PBE+D3(BJ) run on Pb2Sn2S3Se3 [C2/m], sheet, 1 layer finished: electronic density of states near the Fermi level (within about 0.2 eV) = 0.570 states/eV per atom